Simulation summary

## Al(CH3)2 adsorbed on Al-terminated θ-CuAl2(001) precovered with 3.8 (Cp) per nm², 1.83 nm² cell
rev-vdW-DF2 results
remark: the surface itself rearranges; an adsorbed state may be short-lived; the search may have missed a lower arrangement of the layer
shortest bond from adsorbate Al to surface Al: 2.70 Å
r(Al–C) within the adsorbate: 1.99 Å
length of the longest C-H bond within the adsorbed species: 1.11 Å

## EtSH adsorbed on bare Ni(100), coverage 1.04 per nm², intact
r2SCAN+rVV10 in VASP results
remark: this method missed its lab check; at best metastable, as a reacted form is lower in r2SCAN+rVV10
ΔE_ads (negative means binding): -1.82 eV

## 4H-SiC, nearest-neighbor N_C–S_C pair, in its lowest form at each charge
HSE results
remark: the pair may not be bound; its two charges lie on unlike sites or axes; not checked against measurements
(+2/+1) charge transition level above the VBM at -1.5% hydrostatic volume change: 2.040 eV
(+2/+1) charge transition level above the VBM at +1.5% hydrostatic volume change: 1.980 eV
thermodynamic transition level ε(+2/+1) relative to the valence band maximum under -2% biaxial strain in the (001) plane: 2.079 eV
thermodynamic transition level ε(+2/+1) relative to the valence band maximum under +2% biaxial strain in the (001) plane: 1.502 eV
CTL (+2/+1) from the valence band edge at -1% strain, [100] uniaxial loading, most favourable orientation: 1.941 eV
CTL (+2/+1) from the valence band edge at +1% strain, [100] uniaxial loading, most favourable orientation: 1.883 eV

## Cl-passivated 2×1 Si(100) surface with each dimer atom capped by a single Cl, one impact of a neutral 25 eV Xe atom, incident along the normal, aimed at a point 0.1 Å from the highest Si atom, on a line that passes 0.75 Å from Cl 1.9 Å above the top and 0.10 Å from Si at the top, slab at 0 K, depths below the host's highest atom, negative above it
r2SCAN molecular dynamics results
remark: one trajectory, not a mean
E_kin,slab(t = 1.3 fs): 0.00 eV
E_kin,slab(t = 11.6 fs): 0.00 eV
E_kin,slab(t = 22.3 fs): 0.02 eV
E_kin,slab(t = 33.4 fs): 0.53 eV
E_kin,slab(t = 43.4 fs): 4.17 eV
E_kin,slab(t = 46.2 fs): 5.98 eV

## Si-Si cleavage step of SiGe etching by aqueous HF (modeled with the SiF3-Si(SiH3)2GeH3 cluster), 3 further explicit waters, etchant at 1 mol/L, associative path
r2SCAN-D4/SMD//B3LYP-D4 results
remark: this method missed its lab check; the change with temperature is unreliable; B3LYP-D4 and ωB97M-V disagree, so the saddle may be misplaced
log₁₀(k_TST/s⁻¹) per bond (80 °C, [etchant] = 1 M): -1.0

## In_Mg-doped MgZnO2 (Pmc21) at 6.25% site fraction, 1.3×10²¹ In/cm³, ordered alloy, periodic array of neutral dopants, at the undoped r2SCAN lattice, no spin-orbit coupling
TASK on r2SCAN geometries results
remark: not checked against measurements
doping-induced shift of the lowest level of the split conduction band edge: -0.430 eV
spectral weight carried by the lowest level arising from the conduction-band-edge splitting: 90 %
ΔEC on doping, 2nd-lowest sublevel of the split edge: 1.784 eV
spectral weight carried by the second-lowest level arising from the conduction-band-edge splitting: 9 %

## amorphous indium-gallium oxide (2:1 In:Ga), O atom (bonded to 1 In and 2 Ga; 3.41 Å from the defect) at interstitial H (charge +1; as a hydroxyl; nearest metals In at 2.6 Å, Ga at 2.6 Å, In at 2.7 Å, In at 2.8 Å and In at 3.5 Å)
r²SCAN results
remark: such values missed their lab check; a learned potential made the glass
NQCC C_Q for ¹⁷O: 4.68 MHz
ηQ: 0.47

## Ge (space group P63/mmc), O on Ge's site at the I3 (T2) stacking fault on (0001), charge 0, relative to its site in the bulk
r2SCAN (VASP) results
remark: not checked against measurements
segregation energy in a hexagonally stacked layer 1.2 Å from the fault centre: 0.081 eV
E_seg (cubic stacking, 2.1 Å from the fault midplane): 0.063 eV
E_seg (cubic stacking, 4.5 Å from the fault midplane): 0.057 eV
segregation energy in a hexagonally stacked layer 5.3 Å from the fault centre: 0.089 eV
segregation energy in a hexagonally stacked layer 11.1 Å from the fault centre: 0.003 eV

## Pd2Al3 (space group P-3m1), free-standing 0.52 nm thick (0001) film, 5 atomic layers, both faces Al-terminated and cut 1.02 Å above the next Pd layer
RPBE on rescaled r2SCAN geometries results
density of states at the Fermi level: 0.285 states/(eV atom)

## α-cristobalite SiO2(101) slab with 4.9 single Si–OH groups per square nanometer of surface, reaction O-InMe2* + glycol → O-InMe(OCH2CH2OH)* + CH4 (co-reactant's ligand exchange; following O-H* + InMe3 → O-InMe2* + CH4; the grafted In is bonded to one O and one OH of the surface), 1.63 nm² cell
r2SCAN+rVV10 results
remark: not checked against measurements
energy of reaction ΔEr (reactants and products both separated): -1.01 eV
E_rxn at the preferred site among those considered (non-interacting reactants to non-interacting products): -1.49 eV
pre-desorption reaction energy E_rxn (vs. separated reactants): -1.22 eV
desorption energy of the gaseous byproduct: 0.21 eV

## monoclinic ZrO2 (space group P21/c), Ru on Zr's site, charge +2, spin 1, about C1 symmetry, nucleus: Ru with 7 O at 1.84 to 2.15 Å, part of the defect and with the most spin
PBEsol on HSE06 geometries results
remark: the ground state is unsure
atomic spin population (Voronoi partitioning): 1.172 electrons

## YAG (Y3Al5O12) (space group Ia-3d), Ir_Y defect, in the growth that favours it most, with chemical potentials relative to the elements of 0 eV for Ir and -7.94 eV for Y
r2SCAN with HSE06 band edges results
remark: not checked against measurements
E_form at the VBM (q = +2): -1.28 eV
E_form at the VBM (q = +1): 0.35 eV
E_form at the VBM (q = 0): 3.19 eV
E_form at the VBM (q = -1): 6.98 eV
E_form at the VBM (q = -2): 11.13 eV
ΔHf (EF = E_VBM + Eg/2): 3.19 eV

## gaseous SiMe2Cl2, name: dichlorodimethylsilane
binary-encounter-Bethe (BEB) theory on G0W0 levels//ωB97X-D3(BJ) results
remark: not checked against measurements
electron-impact ionisation rate coefficient for Maxwellian electrons at kT = 2 eV: 2.4e-16 m³/s
electron-impact ionisation rate coefficient for Maxwellian electrons at kT = 3 eV: 2.5e-15 m³/s
electron-impact ionisation rate coefficient for Maxwellian electrons at kT = 5 eV: 1.9e-14 m³/s
electron-impact ionisation rate coefficient for Maxwellian electrons at kT = 10 eV: 1.1e-13 m³/s

## NbSi2 (space group P6222), Rh on Nb's site
optB86b-vdW on r2SCAN geometries results
remark: not checked against measurements
heat of solution of rhodium (references: bulk Rh and bulk Nb): 0.97 eV

## beta-Ga2O3, nearest-neighbor Ge_Ga–Zn_Ga pair, charge +1, spin 1/2, on the Ga site with 4 O at a mean 1.84 Å and the Ga site with 4 O at a mean 1.84 Å, about C1 symmetry, nucleus: Ga with 4 O at 1.81 to 1.91 Å, 1.91 Å from the atom with the most spin
r2SCAN on HSE06 geometries results
⁶⁹Ga quadrupolar coupling constant CQ: 26.6 MHz
atomic spin population (Voronoi partitioning): -0.006 electrons

## orthorhombic IrSi (space group Pnma), vacancy-mediated migration of Pt, on Si's site, paired with a vacancy of Si, axes b < a < c
RPBE on r2SCAN geometries results
remark: not checked against measurements
Eb(solute–vacancy), with Eb > 0 for attraction: 0.49 eV

## an adlayer of AlCl on Al/Cu-terminated η2-CuAl(001) (axes b < c < a), 1.23 nm² cell
optB88-vdW//rev-vdW-DF2 results
remark: not checked against measurements; at best metastable in rev-vdW-DF2
average adsorption energy per adsorbate at a coverage of 9.7 nm⁻² (negative if bound): -1.84 eV

## bixbyite In2O3 (space group Ia-3), F_i defect, charge 0, C1 symmetry
HSE06 at r2SCAN's lattice results
interatomic distance d_F–In from the defect F, averaged over 2 adjacent In atoms: 2.145 Å

## TiO2(101) (anatase, clean surface), surface Ti atom (bonded to 5 O, and to C of the adsorbate; 0.8 Å below the adsorbate-free surface's top heavy atom) beside intact adsorbed CO, coverage 0.86 per nm²
HSE06 ΔSCF on r2SCAN+rVV10 geometries results
remark: its calibration, in a metal, may not carry over; less sure for a transition metal in a compound
Ti 2p3/2 core-level binding energy (CLBE, from the surface's pre-adsorption vacuum level, aligned to one measured peak): 463.63 eV

## loss of one H atom from adsorbed CHCHCCH(O)CH2CH2CC to the Ir(100) surface, leaving CCHCCH(O)CH2CH2CC* and H*
r2SCAN+rVV10//rev-vdW-DF2 results
remark: not checked against measurements
reaction energy with each species adsorbed separately: 0.21 eV

## TiSi (space group Pnma), I trapped at a vacancy of Si, I next to 7 Ti and 3 Si, including the vacancy's formation, I taken from I2 gas, removed Si referred to the pure element
RPBE on rescaled r2SCAN geometries results
remark: not checked against measurements
solution energy E_sol excluding zero-point energy: 4.56 eV
solution energy including r2SCAN zero-point energy: 4.58 eV

## reaction of Ge(OH)3–SiH3 (model compound for SiGe) with HF and the H3O⁺ ion that cleaves the Ge–Si linkage in water, 3 further explicit waters, etchant at 1 mol/L, its parts already together, an alternative to the lowest path found, associative path
ωB97M-V/C-PCM//B3LYP-D4 results
remark: this method missed its lab check; ωB97M-V's barriers for Ge and SiGe are far above those from measured etch rates
Gibbs free energy barrier at 25 °C (largest rise from the reactants or any preceding minimum): 231.3 kJ/mol

## the reaction Mo((CH3)3CN)2(N(CH3)2)2* → Mo(CH3C(CH2)(CH3)N)((CH3)3CN)(N(CH3)2)2* + H* on Mo(321) precovered with 9.0 NH per nm², 1.67 nm² cell
r2SCAN+rVV10//rev-vdW-DF2 results
remark: the same calculation in rev-vdW-DF2 missed its lab check on clean surfaces' barriers; the barrier may be far too high, as the path may not begin at the reactant's lowest pose; the search may have missed a lower arrangement of the layer; any barrier to entering the layer is left out
ETS − E(gas-phase reactant): -0.13 eV

## elementary step HI_ad → H_ad + I_ad on the Ru(0001) surface in the presence of 2.9 coadsorbed PF3 per nm², 1.02 nm² cell
rev-vdW-DF2 results
remark: this method missed its lab check on clean surfaces' barriers; any barrier to entering the layer is left out; the saddle is mainly another motion than the bond's breaking
ETS − E(gas-phase reactant): -0.99 eV